Computed values

WCu (P4/nmm, #129) by r²SCAN → volume 13.9 Å³/atom
SnIrS4 (P63/mmc, #194) by r2SCAN+rVV10 → volume 20.3 Å³/atom